Computed values

Formula	Space group	Case	Theory	ΔE_sub [eV]
ZrSiC₂	P6₃mc	lanthanum on the zirconium site, 1 in 8	DFT-PBE	2.72